With PBEsol+D3, we obtain for LaBiAl2O6 (P42/mcm) (+1.5% uniaxial strain along [100]) a calculated smallest direct gap of 2.916 eV.
Calculations on trigonal ordered Ge0.625Si0.375 (P3m1, #156) (+1.5% biaxial strain parallel to (0001), zero out-of-plane strain) with DFT-LDA yield a calculated smallest direct gap of 0.194 eV.